Calculated properties

* L12 NbCo3 (space group Pm-3m): AM05 lowest zone-centre optic mode frequency (negative when imaginary) 197.2 1/cm
* In2GaSb3 (space group No. 44): PET-MAD-S 1.6 (machine-learned potential) lowest zone-centre optic mode frequency (negative when imaginary) 47.84 1/cm
* Li2AuSn (space group No. 216), at a pressure of 5 GPa: PET-OMAD-S (machine-learned potential) lowest zone-centre optic mode frequency (negative when imaginary) 137.2 1/cm
* CdRhPtBi (space group F-43m): MACE-MPA-0 (machine-learned potential) lowest zone-centre optic mode frequency (negative when imaginary) 62.93 1/cm